DFT results

NH₂/NH-terminated β-Si₃N₄(0001) (6.0 NH₂/nm², 6.0 NH/nm²), etch step (*N)2SnF2 + HCl(g) → (*N)SnClF2 + *NH (HCl breaking the Sn-N back bond; once the site has reacted with 1 HF; Sn in place of the reacting Si atom; the site also has a dative bond to *NH2), simulation cell of 1.50 nm² by HSE06-D3(BJ)//r²SCAN+rVV10 with a ωB97M-V cluster correction (remark: r2SCAN+rVV10 missed its lab check on barriers; a higher saddle may lie on the way; a lower adsorbed state, with the proton already passed, may exist; a proton is already shared or passed in the adsorbed state) → activation barrier (from the adsorbed state) 2.90 eV
amorphous In-Ga-Zn oxide (In:Ga:Zn = 1:2:1), O atom (bonded to 2 Ga and 1 Zn at 1.84 to 2.06 Å), defect-free, quenched sample 2 by HSE06 on r²SCAN geometries (remark: such values missed their lab check; a learned potential made the glass) → quadrupole coupling C_Q of ¹⁷O 4.50 MHz
gaseous CoCp, name: (cyclopentadienyl)cobalt by ωB97X-D3(BJ) → Co-C distance (center to ligand) 2.116 Å
Ru-site Al in amorphous Ru₇₂B₂₈, mean across local environments, one per site by RPBE on r²SCAN geometries (remark: the same calculation in r2SCAN missed its lab check; a learned potential made the glass; some hops differ from the host atom's; sites were chosen for an easy hop of the host's atom) → activation energy of the vacancy hop relative to Ru's own (barrier difference less binding) -0.48 eV